r²SCAN predicts that NaLuNi<sub>2</sub>F<sub>8</sub> (sodium lutetium nickel fluoride) in #97 has a largest local magnetic moment (spin contribution) of 1.770 μB.

PBEsol predicts that Ir<sub>7</sub>GeSi<sub>6</sub> in #123 has a formation enthalpy of -0.37 eV per atom.

PET-OMAD-S (machine-learned potential) predicts that Rh<sub>6</sub>PdCu intermetallic in #5 has a transverse wave speed c<sub>T</sub> in a polycrystalline solid of 3.231 km s⁻¹ and a Debye temperature from elastic constants of 451.8 K.

When unstrained In2O3 (Ia-3) is measured, the band gap is 2.89 eV. evGW0@r²SCAN predicts that In2O3 in Cmc21 (-1.5% biaxial strain in the (001) plane) has a calculated E<sub>g</sub> of 2.98 eV.

MACE-MPA-0 (machine-learned potential) gives Lu<sub>3</sub>CuO<sub>6</sub> (lutetium copper oxide) in #2 (under uniaxial strain of +1.5% in the [010] direction) a volume of 12.4 Å3/atom.

PET-OMAD-S (machine-learned potential) gives V<sub>7</sub>Cu intermetallic in #139 (remark: without LO-TO splitting) an ω<sub>max</sub>(Γ) of 279 cm-1.

r²SCAN predicts that Mg<sub>5</sub>Hg<sub>2</sub>Se<sub>7</sub> (magnesium mercury selenide) in #160 has a directionally averaged hole effective mass (harmonic mean) of 0.314 m₀.

PBEsol predicts that RhCo<sub>2</sub>Ir<sub>9</sub> intermetallic in #123 (lattice parameters set to RhCo<sub>2</sub>Ni<sub>9</sub> values) has a nearest-neighbor distance averaged over all atoms of 2.455 Å and an Ir-site bond length averaged over the 12 nearest neighbours of 2.474 Å.

r²SCAN+rVV10 predicts that MgLu<sub>2</sub>SiO<sub>6</sub> in #148 has a volume of 10.0 Å3/atom.

PET-OMat-S (machine-learned potential) gives La<sub>3</sub>Co<sub>2</sub>N<sub>6</sub> (lanthanum cobalt nitride) in #139 a volume of 13.4 Å3/atom.

MACE-MPA-0 (machine-learned potential) gives KYbBr<sub>3</sub> (potassium ytterbium bromide) in #221 a longitudinal acoustic velocity (polycrystalline average) of 2.986 km s⁻¹, a transverse wave speed c<sub>T</sub> in a polycrystalline solid of 1.668 km s⁻¹ and a Debye temperature from elastic constants of 165.9 K.

r²SCAN+rVV10 predicts that PbSnO<sub>2</sub> (lead tin oxide) in #59 has a crystal density of 7.150 g cm⁻³, a nearest-neighbor distance averaged over all atoms of 2.118 Å, a lattice constant a of 3.736 Å, a b lattice parameter of 6.203 Å, a unit cell dimension c of 7.174 Å and a Pb-site bond length averaged over the 6 nearest neighbours of 2.537 Å.

TASK gives Sr<sub>3</sub>Mg<sub>2</sub>Ag<sub>2</sub>Bi<sub>4</sub> intermetallic in #164 (remark: doubtful: the gap is so narrow that the bands may be inverted) an effective mass of electrons of 0.02 m₀.

HSEsol predicts that HgPbSeTe in #160 has a calculated minimum direct band gap of 0.768 eV.

SevenNet-l3i5 (machine-learned potential) predicts that SrNiAgSi in R3m has a formation enthalpy of -0.31 eV per atom.

r²SCAN predicts that La<sub>6</sub>TaO<sub>12</sub> (lanthanum tantalum oxide) in #148 has a formation enthalpy of -3.59 eV per atom.

r²SCAN gives CsAuTeSe<sub>2</sub> in #15 (remark: without LO-TO splitting) an ω<sub>max</sub>(Γ) of 229 cm-1.

PBEsol predicts that Fe<sub>5</sub>Pt<sub>4</sub>Co intermetallic in #47 has a formation enthalpy of -0.16 eV per atom.

HSE06 predicts that HgMg<sub>7</sub>S<sub>6</sub>Se<sub>2</sub> in #156 has a calculated E<sub>g</sub> of 2.39 eV.

PBEsol predicts that RuCo<sub>5</sub>Al<sub>4</sub> intermetallic in #123 (pressure: 5 GPa) has a DOS near E<sub>F</sub> (about ±0.2 eV) of 0.692 states/eV per atom, a spin polarisation near the Fermi level of 23.23 % and a largest local magnetic moment (spin contribution) of 0.714 μB.

r²SCAN predicts that CoPdAuAgSn<sub>4</sub> in #8 has a DOS near E<sub>F</sub> (about ±0.2 eV) of 0.501 states/eV per atom.

PBEsol predicts that LaAuPb intermetallic in #186 (sheared by +2.25% between the [1-100] and [0001] axes) has a lowest ω<sub>opt</sub>(Γ) (< 0 if imaginary) of 54.93 cm-1.

PBEsol gives In<sub>2</sub>Al<sub>2</sub>As<sub>3</sub>Sb in #42 a volume of 26.9 Å3/atom.

SCAN0 predicts that C<sub>4</sub>H<sub>10</sub>F<sub>4</sub>SiS<sub>2</sub> in #14 (lattice parameters set to C<sub>4</sub>H<sub>10</sub>F<sub>4</sub>GeS<sub>2</sub> values) has a calculated E<sub>g</sub> of 7.69 eV.

PBEsol predicts that Mn<sub>3</sub>WO<sub>6</sub> (manganese tungsten oxide) in #148 (under uniaxial strain of -0.5% in the [11-20] direction) (remark: not the ground state; doubtful: the gap is so narrow that the bands may be inverted) has a directionally averaged hole effective mass (harmonic mean) of 1.913 m₀.

HSE06 gives Ta<sub>6</sub>PdPt intermetallic in #200 (under uniaxial strain of +1.6% in the [111] direction) a calculated E<sub>g</sub> of 0.00 eV.

PBEsol+D3 gives In in I4/mmm (+3% uniaxial strain along [001], other dimensions held) a DOS near E<sub>F</sub> (about ±0.2 eV) of 0.406 states/eV per atom and a Fermi velocity averaged over the Fermi surface of 16.06 10⁵ m/s.

MACE-MPA-0 (machine-learned potential) predicts that Li<sub>5</sub>NBr<sub>2</sub> in #71 (biaxial ε<sub>∥</sub> = +1.5%, (001) plane) has a strain energy per atom of 1.531 meV/atom and a mean in-plane stress (negative in compression) of 0.928 GPa.

PBEsol predicts that TiNbN (titanium niobium nitride) in #129 (lattice parameters set to ZrNbN values) has a bulk modulus B of 124 GPa.

r²SCAN+D3(BJ) predicts that C<sub>10</sub>H<sub>24</sub>Cu<sub>2</sub>N<sub>4</sub>O<sub>8</sub> in #2 (pressure: 2 GPa) (remark: not the ground state; without LO-TO splitting) has an ω<sub>max</sub>(Γ) of 3199 cm-1.

r²SCAN gives Tl2H4AsPO8 in C2 a Tl-site bond length averaged over the 8 nearest neighbours of 2.999 Å.

LDA gives Ti<sub>4</sub>CrMoNi<sub>2</sub> intermetallic in #123 a formation enthalpy of -0.27 eV per atom.